DFT results

Crystal & Symmetry & System & Theory & Calculated band-gap energy [eV] & experiment \\
\hline
Cu2ZnSiS4 & #7 & uniaxially strained by -0.5% along [100] & revPBE0 & 3.89 & unstrained Cu2ZnSiS4 (wurtz-stannite, Pmn21): band gap = 3.1 eV (indirect, E parallel to c, extrapolated to 0 K) \\
InAl3N3Sb & #8 & - & r2SCAN+D4+SOC & 0.00 & - \\
Cu3AsSe4 & P-43m & -3% uniaxial strain along [001], other dimensions held & MVS & 0.00 & unstrained Cu3AsSe4 (I-42m): band gap = 0.88 eV (298 K) \\
C16H11ClO & #1 & - & PBE0-1/3 & 4.33 & - \\
BeCN2 & #122 & - & PBE0 & 6.62 & - \\
InBNSb & P3m1 & - & HSE06 & 0.00 & - \\
MgSbS2I & #12 & - & DD-r2SCANH & 2.18 & - \\
Ba2SrI6 & #189 & uniaxially strained by +0.8% along [11-20] & r²SCAN & 3.29 & - \\